| Crystal | Space group | Functional | Result |
|---|---|---|---|
| Sr3Zr2O7 | I4/mmm | r2SCAN shifted to the HSE06 gap | refractive index in the long-wavelength limit 1.93; high-frequency dielectric constant 3.73; refractive index at 589 nm 1.97; optical birefringence (λ → ∞) 0.028; birefringence at a wavelength of 589 nm 0.030; Abbe's number 38 |
| Zr2PdZn16 | R3m | r2SCAN meta-GGA | shear modulus μ 64.3 GPa; Young's modulus E 163 GPa; Poisson's ratio (μ) 0.27; theoretical density 7.94 g/cm³; bulk modulus (K) 116 GPa; elastic anisotropy (universal index) 0.03 |